Computed values

Crystal; Symmetry; System; Theory; Remark; Scandium-45 quadrupole coupling constant (QCC) [MHz]
ferroelectric orthorhombic HfO2; -; point defect Sc_Hf, charge 0, spin 1/2, about C1 symmetry, nucleus: Sc with 7 O at 2.11 to 2.31 Å, part of the defect, 2.16 Å from the atom with the most spin; DD-PBE0 on HSE06 geometries; "not checked against measurements; a lower, rearranged state exists; the electron may be partly the host's own"; 9.56
monoclinic ZrO2; P21/c; Sc on Zr's site next to Sc on Zr's site, charge -1, spin 1/2, about C1 symmetry, nucleus: Sc with 7 O at 2.06 to 2.27 Å, part of the defect, 2.15 Å from the atom with the most spin; r2SCAN on HSE06 geometries; "not checked against measurements; this charge is never the stable one"; -4.79
4H-SiC; -; Ti_Si-Sc_Si, 4H polytype, charge 0, spin 1/2, on the quasi-cubic site of Si and the quasi-cubic site of Si, about C1 symmetry, nucleus: Sc with 4 C at 2.08 to 2.17 Å, part of the defect, 2.17 Å from the atom with the most spin; DD-PBE0 on HSE06 geometries; not checked against measurements; -15.6
MgO; Fm-3m, #225; Sc_Mg-Ga_Mg, charge +1, spin 1/2, about C2v symmetry, nucleus: Sc with 6 O at 2.09 to 2.12 Å, part of the defect, 3.07 Å from the atom with the most spin; DD-PBE0 on HSE06 geometries; "not checked against measurements; this charge is never the stable one"; -7.42